Calculated properties

Hf1 O4 Zr1 (#4) by MACE-MPA-0 (machine-learned potential) -> average volume per atom 12.0 Å³ per atom
WS3 (P6/mmm) by GFN1-xTB (tight binding) -> average volume per atom 27.6 Å³ per atom
hexagonal Na3Bi (#194) by r²SCAN+rVV10 -> average volume per atom 30.2 Å³ per atom
Zn2SeTe (R3m) by DFT-PBE -> average volume per atom 26.6 Å³ per atom
Sn4S5Se3 (P3m1) by PBE+D3(BJ) -> average volume per atom 22.4 Å³ per atom
Mn2AlSb (P21), +1% uniaxial strain along [001] by MACE-MPA-0 (machine-learned potential) -> average volume per atom 15.3 Å³ per atom
Al2 Ba1 O6 Sn1 (#155) by DFT-PBE -> average volume per atom 11.5 Å³ per atom
Zn2Hg2Se3Te (Pm), at 8 GPa by DFT-PBEsol -> average volume per atom 22.3 Å³ per atom
C2 Si1 Ta1 (#156) by SevenNet-0 (machine-learned potential) -> average volume per atom 12.2 Å³ per atom
Pb3 S6 Sn2 Zn1 (#99), at a pressure of 0.5 GPa by DFT-PBEsol -> average volume per atom 23.6 Å³ per atom
Ag1 Cu2 Sb1 (#216), at a pressure of 6 GPa by DFT (LDA) -> average volume per atom 14.9 Å³ per atom
Ba1 Fe2 O6 Zr1 (#123) by MS2 (remark: doubtful) -> average volume per atom 10.6 Å³ per atom
Co1 Fe2 (#69) by DFT-PBE -> average volume per atom 11.5 Å³ per atom
Al1 As3 Ga3 P1 (#6) by PET-OMat-S (machine-learned potential) -> average volume per atom 23.0 Å³ per atom
N4 Nb3 Ta1 (#25) by PET-MAD-S 1.6 (machine-learned potential) -> average volume per atom 10.7 Å³ per atom
O1 Ru1 S1 (#31), (001) plane strained biaxially by +0.8% by SevenNet-l3i5 (machine-learned potential) -> average volume per atom 13.2 Å³ per atom
BeGa2O4 (P21/m) by WC -> average volume per atom 11.4 Å³ per atom
Mo1 Se4 Zr1 (#187) by GFN1-xTB (tight binding) (remark: doubtful: it relaxed to a cell whose proportions differ from the given one's by over 8%) -> average volume per atom 21.9 Å³ per atom
Au3 In1 Sn1 (#10) by DFT-PBE -> average volume per atom 22.9 Å³ per atom
N2 V1 Zr1 (#25) by DFT-r2SCAN -> average volume per atom 10.5 Å³ per atom
Pb3 Si1 (#156) by DFT-r2SCAN -> average volume per atom 35.8 Å³ per atom
Hf1 O4 W1 (#4), (001) plane strained biaxially by +3% by DFT-PBE -> average volume per atom 11.4 Å³ per atom
Co1 Ni1 Te2 (#166) by DFT-PBEsol -> average volume per atom 17.5 Å³ per atom
Hg1 Se3 Sn1 (#156), +2.4% [11-20] uniaxial strain by DFT (LDA) -> average volume per atom 23.8 Å³ per atom